{"compound": "AlN", "system": "Mn-on-Al substitution, charge -1, spin 5/2, about C3v symmetry, nucleus: Al with 4 N at 1.84 to 1.91 Å, 3.12 Å from the atom with the most spin, mean of 6 alike", "method": "HSE", "remark": "the isotropic part lacks core polarization", "isotropic ²⁷Al hyperfine coupling a [MHz]": 2.72, "axial ²⁷Al hyperfine coupling b (A∥ = a + 2b) [MHz]": 0.60}
{"compound": "α-Al2O3", "system": "Zn–Si defect pair (Zn_Al–Si_Al), charge -1, spin 1/2, about C1 symmetry, nucleus: Al with 6 O at 1.84 to 1.97 Å, 3.37 Å from the atom with the most spin", "method": "HSE", "remark": "this charge is never the stable one; the isotropic part lacks core polarization", "isotropic ²⁷Al hyperfine coupling a [MHz]": 18.2, "axial ²⁷Al hyperfine coupling b (A∥ = a + 2b) [MHz]": 1.09}